At the HSE06 level, the As-F pair (As_Si–Fᵢ) in α-quartz SiO₂ (lowest-energy structure taken separately for each charge) (remark: not checked against measurements) shows a P_min (q = 0), lowest principal value of the elastic dipole tensor Pij (P > 0 for expansion) of 3.4 eV, a second-largest principal component of the elastic dipole tensor for charge state 0 (positive if the defect expands the lattice) of 4.7 eV and a maximum eigenvalue of the elastic dipole tensor Pij for q = 0 (positive = expansive) of 9.6 eV. At the B2GP-PLYP-D3(BJ)//ωB97X-D3(BJ) level, the gas-phase dissociative ionization e⁻ + Mn(iPr-amd) → Mn + iPr-amd⁺ (rearranged) + 2 e⁻ (iPr-amd: N,N'-diisopropylacetamidinato) (remark: not checked against measurements) shows a thermochemical reaction threshold ΔE(0 K) of 8.22 eV. According to transition-state theory on r2SCAN+rVV10, the reaction Mo(NMe2)4 → C8H23MoN4* + H* (by C-H scission; Mo(NMe2)4 = tetrakis(dimethylamido)molybdenum) at a full inhibitor layer of acetylacetone (enol) (bound by Hacac → C5H7O2* + ½ H2; 3.3 per nm²), less one molecule per cell, on bare (110) face of molybdenum (cell footprint 1.54 nm², gas pressure set to 10 Pa) (remark: not checked against measurements; an unconfirmed saddle; assumes that the H is carried off; with estimated vibrations) has a log10 of net reaction events per site per second at 150 °C, disregarding competing reactions of -5.4, a log10 of net reaction events per site per second at 250 °C, disregarding competing reactions of -5.4 and a log10 of net reaction events per site per second at 350 °C, disregarding competing reactions of -5.4. At the r2SCAN on HSE06 geometries level, a zinc divacancy (V_Zn–V_Zn) in monoclinic ZnGaInO₄ (space group No. 10) (row-ordered Ga/Zn, q = -1, S = 1/2, approximately C1 symmetry) shows a total gallium spin population of 0.00 electrons, a total indium spin population of 0.00 electrons, a total oxygen spin population of 1.00 electrons and a total zinc spin population of 0.00 electrons. According to DD-r2SCAN, interstitial Co in monoclinic HfO2 (space group P21/c) (net spin 2 μB at charge +1 and 1 μB at charge 0, in a metastable form at charge 0) (remark: a lower electronic state was found; the carrier changes its orbital on the way; such barriers missed their lab check, and real ones can be far lower) has an Eb (Marcus), electron capture, q = +1 of 0.00 eV. According to harmonic transition-state theory on rev-vdW-DF2, the reaction Ru(acac)2(CO)2* → Ru(acac)2(CO)* + CO* on Ru(0001) (acac: acetylacetonate) (remark: this method missed its lab check on barriers) has a log10 of the forward rate coefficient in s⁻¹ at 200 °C of 11.3, a log10 of the forward rate coefficient in s⁻¹ at 300 °C of 11.6, a log10 of the forward rate coefficient in s⁻¹ at 400 °C of 11.8, a log10 of the backward rate constant in site⁻¹ s⁻¹ at 300 °C and unit coverages of -1.9 and a log10 of the probability of reaction per surface impingement from the gas at 300 °C of 0.0. At the harmonic transition-state theory on optB88-vdW//rev-vdW-DF2 level, the reaction Ir(acac)3* → Ir(CH3C(O)CC(CH3)O)(acac)2* + H* on Ir(111) precovered with 5.0 O per nm² (1.61 nm² cell, acac: acetylacetonate) (remark: the same calculation in rev-vdW-DF2 missed its lab check on clean surfaces' barriers; may be too fast, as any rise to the separated fragments isn't counted) shows a log10 of the forward rate coefficient in s⁻¹ at 200 °C of 5.1, a log10 of the forward rate coefficient in s⁻¹ at 300 °C of 6.5 and a log10 of the forward rate coefficient in s⁻¹ at 400 °C of 7.5. According to transition-state theory on ωB97M(2)//PBE0-D3(BJ), the gas-phase reaction Rh(acac)(chd) + H2 → RhH(chd) + Hacac (acac: acetylacetonato, chd: 1,3-cyclohexadiene) (remark: not checked against measurements; the saddle lies below the separated products; oxidative addition wasn't searched) has a base-10 logarithm of the per-molecule reaction rate in s⁻¹ at 200 °C and p(co-reactant) = 100 Pa of -9.7, a base-10 logarithm of the per-molecule reaction rate in s⁻¹ at 300 °C and p(co-reactant) = 100 Pa of -6.1 and a base-10 logarithm of the per-molecule reaction rate in s⁻¹ at 400 °C and p(co-reactant) = 100 Pa of -4.3. At the r2SCAN ΔSCF on r2SCAN+rVV10 geometries level, a C atom (bonded to 3 H and C) of intact adsorbed EtCOOH on pristine C54 TiSi₂(001) (coverage 0.64 × 10¹⁴ cm⁻²) (remark: not checked against measurements; the thin slab distorts; the surface is metastable, as it has a lower form; a bond of the surface opens) shows a C 1s binding energy shift relative to C bonded to 3 H and C in gas-phase propionic acid, after adding the work function of the adsorbate-free surface of -1.78 eV, an initial-state part of the C 1s shift (relative to C bonded to 3 H and C in gaseous EtCOOH, after adding the adsorbate-free surface's work function) of 0.31 eV and a final-state (screening) part of the C 1s shift (relative to C bonded to 3 H and C in gaseous EtCOOH, after adding the adsorbate-free surface's work function) of -2.09 eV. At the B2GP-PLYP-D3(BJ)//ωB97X-D3(BJ) level, the gas-phase DEA pathway of ZrF(OH) with ZrF⁻ as the ionic fragment and OH as the neutral fragment (remark: not checked against measurements; a ground state's spin is unsure; spin-contaminated) shows a thermochemical reaction threshold ΔE(0 K) of 4.83 eV. According to r2SCAN, substitutional Cu solute on the Zn site at a coherent (111) twin boundary in cubic ZnTe (space group No. 216) (rotational twin, charge state -1) has a net atomic charge of Cu from Bader analysis, site nearest the fault plane of 0.22 e, a d_min(Cu–X) at the site nearest the fault plane, X = any neighboring atom of 2.579 Å, a net atomic charge of Cu from Bader analysis, far from the fault of 0.22 e and a distance between Cu and its closest neighboring atom, far from the fault of 2.576 Å. At the B2GP-PLYP-D3(BJ)//ωB97X-D3(BJ) level, the gas-phase dissociative ionization e⁻ + AsMe2Ph → AsMePh⁺ + CH3 + 2 e⁻ (remark: not checked against measurements) shows a thermochemical reaction threshold ΔE(0 K) of 9.73 eV. At the r2SCAN+rVV10//rev-vdW-DF2 level, the reaction CH3CH(CH3)NCCH3* → CH3C(CH3)NCCH3* + H* on Al-terminated θ-CuAl2(001) (remark: the same calculation in rev-vdW-DF2 missed its lab check) shows an activation energy from the adsorbed reactant of 0.86 eV. At the RPBE//r2SCAN+rVV10 level, the etch step (*Ge)(*Si)(*SiH)SiF + HF(g) + H2O(g) → (*Si)(*SiH)SiF2 + *GeH + H2O(g) (HF breaking the Si-Ge back bond, with H2O as the proton's relay; Ge in place of one of the site's Si neighbours) on (2×1)-reconstructed Si(100) carrying one H on every dimer atom (1.18 nm² supercell) (remark: not checked against measurements) shows a pre-reaction coadsorption energy of both molecules, negative when bound of -0.06 eV, a reaction energy from the separated reactants to the separated products of -0.19 eV, a reaction energy from the separated reactants to the adsorbed products, before desorption of -0.09 eV and an energy to desorb the gaseous product of -0.10 eV. At the scalar-relativistic CCSD(T) level, the Cl–Mo pair (neutral atoms, isolated) (collision treated classically, repulsive wall only, lowest state found, as a function of relative translational energy) (remark: not checked against measurements) shows a cross section for momentum transfer at an energy of 100 eV of 3.94 Å², a cross section for momentum transfer at an energy of 300 eV of 2.41 Å², a cross section for momentum transfer at an energy of 1000 eV of 1.22 Å² and a cross section for momentum transfer at an energy of 3000 eV of 0.588 Å². At the PBE0-D3(BJ) level, the gas-phase reaction SiMe3(NEtMe) → SiHMe3 + MeN=CHMe (remark: not checked against measurements) shows a 298 K reaction enthalpy of 133.1 kJ/mol and an entropy change of the reaction at 298 K and 1 bar of 164 J/(mol K). At the PBEsol level, polar o-Hf₀.₇₅Zr₀.₂₅O₂ with 6.25% of the cations replaced by Ga and 1.56% of the O sites left vacant as compensation (zero external stress, one Hf₂₃Zr₇Ga₂O₆₃ SQS supercell, one domain, index 1 for the long axis and 3 for the polar axis, pointing along P relative to fluorite) (remark: not checked against measurements) shows a d33 of -1.5 pm/V, a d31 of -3.7 pm/V, a d32 of -2.3 pm/V, a d15 of -4.5 pm/V, a d24 of 11.1 pm/V and a thin-film piezoelectric coefficient d33,f along c, substrate-clamped of -3.30 pm/V. At the transition-state theory on r2SCAN+rVV10 level, the reaction O-H* + ZrCl4 → O-ZrCl3* + HCl (first ligand exchange) on germanium (100)-(2×1) surface passivated with one OH and one H per dimer, OH groups in a line on one side of the dimer row (1.28 nm² supercell) (remark: this method missed its lab check on barriers) shows a log10 k_ads→TS (k in s⁻¹) at 100 °C of 2.7, a log10 k_ads→TS (k in s⁻¹) at 200 °C of 4.9, a log10 k_ads→TS (k in s⁻¹) at 300 °C of 6.3 and a log10 k_ads→TS (k in s⁻¹) at 400 °C of 7.3. At the PBEsol on r2SCAN+rVV10 geometries level, Zr-substituted Ruddlesden-Popper Sr₂TiO₄ (2 Zr on Ti sites per 4 f.u.) (lowest arrangement found, stress-free, space group P21/c, the ideal Ruddlesden-Popper cell's axes a ≤ b) (remark: this method missed its lab check) shows an optical relative permittivity parallel to a of 4.62, an ε∞ (E ∥ b) of 4.62 and an ε^∞_cc of 4.55. According to DD-RSH-CAM, H incorporated on the F sublattice in rhombohedral YOF (space group No. 166) (remark: the carriers may be the host's own; a charge may not be stable) has a minimum stable charge q_min of -2 e. At the rev-vdW-DF2 level, interstitial N in the subsurface of Ni/Si-terminated NiSi(111) (axes b < a < c, 1.3 N atoms/nm², most stable site up to 2.15 Å deep) shows a wavenumber ν̃ of the lowest of three localised nitrogen vibrations in a static lattice of 469 cm^-1, a wavenumber ν̃ of the second highest of three localised nitrogen vibrations in a static lattice of 661 cm^-1 and a N local vibrational mode (LVM) frequency, highest of three, host frozen of 702 cm^-1. According to r2SCAN on r2SCAN+rVV10 geometries, a surface O atom (bonded to H and 2 Al, and to Ti of the adsorbate; donating 2 H bonds to O; level with the adsorbate-free surface's top heavy atom; O-Al 1.86 to 2.02 Å, O-adsorbate Ti 2.20 Å) beside the adsorbed product of the step O-H* + TiCl4 → O-TiCl3* + HCl on hydroxylated α-Al₂O₃(0001) termination with 15.3 μ-OH/nm² (coverage 0.73 × 10¹⁴ cm⁻²) (remark: the product may have lower forms) has a Bader charge on O in the ground state of -1.48 e and a Bader charge of O with the core hole (hole charge included) of -0.92 e. At the rev-vdW-DF2 level, CdCl2-type NiCl2 (space group R-3m) (remark: not checked against measurements; open d shells are described poorly without a U) shows a harmonic-phonon reaction enthalpy for formation from solid Ni and Cl₂ gas (298 K, 1 bar) of -0.763 eV per atom. According to transition-state theory on RPBE//r2SCAN+rVV10, the reaction O-H* + MoO2Cl2 → O-MoO2Cl* + HCl (first ligand exchange) on hydroxylated wurtzite ZnO(0001) with 5.6×10¹⁴ cm⁻² bridging OH groups (1.08 nm² supercell) (remark: r2SCAN+rVV10 missed its lab check on barriers; a higher saddle may lie on the way; a more strongly bound state lies off this path; other bonds change too; the polar slab has an unscreened field; the products lie above the transition state) has a log10 k_ads→TS (k in s⁻¹) at 100 °C of 0.0, a log10 k_ads→TS (k in s⁻¹) at 200 °C of 2.9, a log10 k_ads→TS (k in s⁻¹) at 300 °C of 4.8 and a log10 k_ads→TS (k in s⁻¹) at 400 °C of 6.1. At the LAK on r2SCAN geometries level, an O atom (bonded to 2 In and 1 Ga; 3.54 Å from the defect) at an O vacancy holding two H (charge +2; as one H on metal and a hydroxyl; the missing O was bonded to 2 In and 1 Ga; nearest metals Ga at 1.9 Å, In at 2.3 Å, In at 2.3 Å, Ga at 3.6 Å and In at 3.7 Å) in amorphous oxide of In and Ga in the atomic ratio 1:1 (remark: such values missed their lab check; a learned potential made the glass) shows a NQCC C_Q for ¹⁷O of 5.00 MHz. At the LDA level, anatase TiO₂:In,H (1 In replacing Ti, 1 interstitial H, 8-formula-unit cell) (stress-free Cm phase, most stable arrangement tested, ideal anatase frame with a ≤ b) (remark: not checked against measurements; includes local shifts around the defects) shows a mean Ti polar displacement ⟨ua⟩ of 0.017 Å, a polar displacement parallel to b averaged over titanium sites of 0.000 Å, an average Ti polar off-centering along c of 0.008 Å and an ionic polarization calculated from formal charges of 0.1 μC cm⁻². At the transition-state theory on r2SCAN+rVV10 level, the reaction Ta(NMe2)5 → Ta(NMe2)4* + NMe2* (Ta(NMe2)5 = pentakis(dimethylamido)tantalum) at a full inhibitor layer of butanethiol (bound by BuSH → C4H9* + S* + ½ H2; 2.7 per nm²) on bare (110) face of tungsten (cell footprint 1.48 nm², gas pressure set to 10 Pa) (remark: not checked against measurements; an unconfirmed saddle; the inhibitors move aside, over an unknown barrier; with estimated vibrations) shows an Arrhenius activation energy for reaction from the adsorbed state (250 °C) of 2.06 eV, a log10 A (s⁻¹), reaction from the adsorbed state, 250 °C of 9.6, a log10 k_fwd (k_fwd in s⁻¹, adsorbed reactant) at 250 °C of -10.3 and a log10 of the one-way (forward) rate per site in s⁻¹ at 250 °C, with no reverse reaction of -17.7. According to LC-ωPBE-D3(BJ)/SMD//B3LYP-D4, the aqueous YF₂(H₂O)-OY(OH)₂(H₂O) + HF + H₃O⁺ reaction (Y–O cleavage, Y₂O₃ cluster model) (microsolvated by 3 additional H2O, c(preassociated etchant) = 1 mol/L, entering ligand first adds to the metal center) (remark: this method missed its lab check; includes the metal's uptake of water; the metal may hold too few waters; forms with a further bridge, which can be much lower, were left out) has a Gibbs free energy of the reactant complex relative to the separated reactants at 25 °C of -164.4 kJ/mol, a G_rel of the 1st TS (forming Y–F bond, 25 °C, zero at separated reactants) of -149.7 kJ/mol, a free energy at 25 °C of the intermediate with the bond unbroken and a new non-aqua ligand on the metal centre, relative to the isolated reactants of -202.3 kJ/mol, a Gibbs free energy of TS2 (Y–O bond cleavage) relative to the separated reactants at 25 °C of -164.2 kJ/mol and a Gibbs free energy of the product complex relative to the separated reactants at 25 °C of -171.0 kJ/mol. According to r2SCAN, Ta segregated to the coincidence interface between Mo(110) and Ru(0001) (lowest-energy site, 1 solute atom per 1.05 nm², 15:16 coincidence of surface unit cells, 24.7° in-plane rotation, Ru strained by 3% and 0.9%) (remark: an idealized interface, with no sites tried inside the Ru) has a distance between the tantalum solute and its closest ruthenium neighbor of 2.59 Å, a distance between the tantalum solute and its closest molybdenum neighbor of 2.74 Å, a Ta solute charge from Bader analysis of 0.86 e and a tantalum solute atomic volume from Voronoi analysis of 16.2 Å^3. At the r2SCAN+rVV10 level, Ag single atom on free-standing 1L h-BN with a four-atom vacancy cluster (one N plus three neighbours) terminated by 6 H, one per rim atom (at the top of the penetration barrier) shows an atom–sheet distance, measured from the sheet's mid-plane of 0.00 Å, a QTAIM charge of Ag of 0.05 e, a Hirshfeld spin population of Ag, N↑ − N↓ of 0.51 μB, a spin moment of the whole cell (N↑ − N↓) of 1 μB, a minimum Ag–H separation of 2.16 Å and a minimum Ag–N separation of 2.50 Å. At the RPBE + a wind-force scattering model level, the vacancy-mediated Nb self-diffusion jump in cubic Nb (space group No. 229) (jump vector (0.5, 0.5, 0.5) in fractional coordinates, jump length 2.86 Å) (remark: the same calculation in r2SCAN missed its lab check; its sign is often wrong in transition metals) shows an electron-wind parameter K = ρZ_wind for I ∥ jump vector, counted negative when the wind drives the atom along the electron flow of 122 μΩ·cm. At the DD-PBE0 level, substitutional Cl on the O site in amorphous In-Ga-O (In:Ga = 1:5) (at an O site with original Ga–O bond lengths of 1.83, 1.95 and 1.95 Å, EF at the CBM, referenced to ½Cl₂ and ½O₂) (remark: a learned potential made the glass; not checked against measurements; one site in one model) shows a formation energy of the defect in the +1 charge state of 2.59 eV and a formation energy of the defect in the -1 charge state of 2.63 eV.